First-principles data

Q: What does r²SCAN + SOC give for As4 Ba8 H2 O1 in I4/mmm?
A: The energy separation of the spin-split valence bands is 0.00 meV, the valence-band spin-splitting constant is 0.00 eV Å, the CB spin splitting is 0.00 meV and the conduction band spin splitting parameter α_c is 0.00 eV Å.

Q: What does r²SCAN+rVV10 give for InPuCl4 in C2/c?
A: The CBM effective mass is 8.80 m_e.

Q: What does r2SCAN meta-GGA give for Sc1 Si1 Sm1 in I4/mmm?
A: The B_0 is 75 GPa.

Task: estimate the r2SCAN meta-GGA result for Ag2 Mg1 Ti1 in Fm-3m.
Answer: average Mg Bader charge 1.57 e, average Ti Bader charge 1.28 e and average Ag Bader charge -1.42 e

Q: What does r2SCAN meta-GGA give for Ir3 Si5 U2 in Ibam?
A: The resistivity–mean free path product along the worst axis is 61.3 ×10⁻¹⁶ Ω m².

Task: estimate the HSE06 hybrid DFT result for zinc titanium nitride (ZnTiN2) in I-42d.
Answer: calculated band gap 2.7 eV

Q: What does r2SCAN meta-GGA give for Ru4 Si12 Y3 in Cmce?
A: The enthalpy of formation is -0.7 eV atom⁻¹.

Q: What does r2SCAN meta-GGA give for AgInF4 in C2/c?
A: The average Ag Bader charge is 0.82 e, the average In Bader charge is 2.19 e and the average F Bader charge is -0.75 e.

Q: What does r2SCAN meta-GGA give for Ba1 F6 Tl2 Zn1 in R-3?
A: The CBM effective mass is 0.52 m_e.

Task: estimate the r2SCAN meta-GGA result for CuAu4Zn3 in I4/mmm.
Answer: optical absorption per unit volume of a small spherical particle in water between 400 and 700 nm 23 μm²/μm³ and optical absorption per unit volume of a small spherical particle in water between 700 and 1350 nm 0.72 μm²/μm³

Task: estimate the HSE06 hybrid DFT result for melilite-type Ba2ZnGe2O7.
Answer: calculated direct gap E_g^dir 5.17 eV and calculated band-gap energy (incl. SOC) 5.04 eV

Q: What does HSE06 hybrid DFT give for F12 Fe2 Pb3 in P-1?
A: The largest absolute integrated magnetization in any Fe atomic sphere is 4.10 μ_B and the largest absolute integrated magnetization in any F atomic sphere is 0.11 μ_B.

Q: What does r2SCAN meta-GGA give for recoil-free γ-ray resonance absorption by europium-151 in Cs1 Eu1 F6 Rb2 in C2/m?
A: The chemical isomer shift of europium with respect to EuF3 is 2.3 mm/s.

Q: What does r2SCAN meta-GGA give for Mg2Zr2NiPtZn2 in P-4m2?
A: The elastic shear modulus is 48.4 GPa, the Young modulus is 128 GPa, the Poisson's coefficient ν is 0.32, the volumetric mass density is 7.69 g/cm3, the bulk modulus is 118 GPa and the universal anisotropy index A^U is 0.78.

Task: estimate the r²SCAN+rVV10 result for Ag1 Cu1 F5 in Cmcm.
Answer: volumetric mass density 4.37 g/cm3

Q: What does r2SCAN meta-GGA give for Pd2 Si1 Zn1 in Cmcm?
A: The elastic stiffness constant C11 is 158 GPa, the elastic stiffness constant C12 is 113 GPa, the elastic stiffness constant C13 is 126 GPa, the elastic stiffness constant C22 is 220 GPa, the elastic stiffness constant C23 is 127 GPa and the elastic stiffness constant C33 is 297 GPa.

Task: estimate the r²SCAN+rVV10 result for C15H16ClN3O4 in P-1.
Answer: density of states effective mass for electrons 16 m_e, electron effective density of states (Nc) at 300 K 1.6e+21 cm⁻³, energy separation to the next conduction band 0.11 eV, m_h* 9.9 m_e, m*_DOS,h 7.6 m_e and effective density of states in the valence band at 300 K 5.3e+20 cm⁻³

Task: estimate the r²SCAN+rVV10 result for N1 Se1 Ta1 in R-3m.
Answer: elastic stiffness constant C11 226 GPa, elastic stiffness constant C12 81.2 GPa, elastic stiffness constant C13 21.5 GPa, elastic stiffness constant C33 52.1 GPa, elastic stiffness constant C44 13.4 GPa and elastic stiffness constant C14 0.6 GPa

Task: estimate the r²SCAN+U shifted to the HSE06 gap result for Ge4 Mg1 Mn2 O12 in C2.
Answer: n(0) 1.85, ion-clamped dielectric constant 3.41, refractive index at 589 nm 1.89, long-wavelength Δn 0.139, birefringence Δn at 589 nm 0.163 and Abbe's number 21

Task: estimate the r2SCAN meta-GGA result for Nb2Cu in P4/nmm.
Answer: real part ε_1 of the complex permittivity for 633 nm light -2.2 and imaginary dielectric function ε_2(633 nm) 28

Task: estimate the r2SCAN meta-GGA result for Zr2Cu2In in P4/mbm.
Answer: average Zr Bader charge 1.46 e, average Cu Bader charge -1.19 e and average In Bader charge -0.53 e

Task: estimate the r²SCAN+rVV10 result for Br8 K2 Nb1 Tl1 in P-1.
Answer: electric field gradient (EFG) V_zz at potassium nuclei 1.73 ×10²¹ V/m², η_Q(K) 0.62, size of the K NMR quadrupolar coupling C_Q 2.52 MHz, maximum potassium nuclear quadrupole resonance (NQR) frequency 1.34 MHz, electric field gradient (EFG) V_zz at thallium nuclei -25.0 ×10²¹ V/m² and η_Q(Tl) 0.36

Task: estimate the r2SCAN meta-GGA result for Cu2 In2 Ir1 Pt1 Ti2 in P-4m2.
Answer: number of electrons in occupied 3d states per Ti atom 2.9, occupied Ti 3d band center relative to the Fermi level -2.09 eV, number of electrons in occupied 5d states per Ir atom 8.1, occupied Ir 5d band center relative to the Fermi level -2.99 eV, number of electrons in occupied 5d states per Pt atom 9.0 and occupied Pt 5d band center relative to the Fermi level -3.85 eV

Task: estimate the r²SCAN+U result for SrV2O5 in Pmmn.
Answer: effective mass of electrons along the crystallographic a axis 1.6 m_e and conduction-band effective mass along c 22 m_e